DFT results

According to r2SCAN+rVV10, AlMn$_2$RbO$_6$ (P$\bar{3}$1c) has an E$_{form}$ of -2.43 eV/atom.
According to DFT (PBE), ZrHfBa$_2$O$_6$ (Fm$\bar{3}$m) has an E$_{form}$ of -3.30 eV/atom.
At the r2SCAN meta-GGA level, RhLiGe (Pnma) shows an E$_{form}$ of -0.57 eV/atom.
According to DFT (PBE), Bi$_2$PdCs$_2$ (Cmcm) has an E$_{form}$ of -0.41 eV/atom.
According to HSE06 hybrid DFT, MgAgF$_3$ (R$\bar{3}$) has an E$_{form}$ of -2.63 eV/atom.
According to DFT (PBE), MnNaF$_4$ (R$\bar{3}$) has an E$_{form}$ of -2.56 eV/atom.
At the r2SCAN+rVV10 level, Ca$_2$BaBr$_6$ (Pbcn) shows an E$_{form}$ of -2.37 eV/atom.
In the lab, NaNO2 (Imm2) shows a formation enthalpy of -358.7 kJ/mol (298 K). According to DFT (PBE), NaNO2 (Imm2) has an E$_{form}$ of -0.88 eV/atom.
According to PBE0, ThBaF$_6$ (P$\bar{6}$) has an E$_{form}$ of -4.26 eV/atom.
According to r2SCAN meta-GGA, CsTl2LaO5 (P4/mmm) has an E$_{form}$ of -1.71 eV/atom.
According to r2SCAN meta-GGA, Ir$_2$PmP$_2$ (P4/nmm) has an E$_{form}$ of -1.13 eV/atom.
According to r2SCAN meta-GGA, HfTiTaB6 (P63/mmc) has an E$_{form}$ of -0.97 eV/atom.
According to r2SCAN+rVV10, RbOH·4H$_2$O (Imm2) has an E$_{form}$ of -1.18 eV/atom.
At the r2SCAN meta-GGA level, BeFeK$_2$H$_6$ (P$\bar{3}$m1) (spin-unpolarized) shows an E$_{form}$ of -0.32 eV/atom.
At the HSE06 hybrid DFT level, CsNa(ClO4)2 (R3m) shows an E$_{form}$ of -0.59 eV/atom.
At the r2SCAN meta-GGA level, SrGeN$_2$ (C2/c) shows an E$_{form}$ of -0.64 eV/atom.
According to DFT (PBE), SnPtDy (P$\bar{6}$2m) has an E$_{form}$ of -1.08 eV/atom.
According to DFT (PBE), Ni$_4$ZrP$_2$ (P4$_2$/mnm) has an E$_{form}$ of -0.82 eV/atom.
As measured, TeO3 (R-3c) has a formation enthalpy of -348 kJ/mol (298 K). According to DFT (PBE), TeO$_3$ (R$\bar{3}$) has an E$_{form}$ of -0.78 eV/atom.
At the r2SCAN+rVV10 level, Cd8Mn5I26 (P-1) shows an E$_{form}$ of -0.70 eV/atom.
At the r2SCAN+rVV10 level, GaOHF$_2$ (C2/c) shows an E$_{form}$ of -2.29 eV/atom.
At the DFT (PBE) level, CoLaC (P4$_2$/mmc) shows an E$_{form}$ of -0.17 eV/atom.
At the DFT (PBE) level, Ta4WAl3B (P-31m) shows an E$_{form}$ of -0.38 eV/atom.
As measured, WNiO4 (P2/c) has a formation enthalpy of -1128.4 kJ/mol (298 K). According to r2SCAN+U, monoclinic WNiO$_4$ has an E$_{form}$ of -1.94 eV/atom.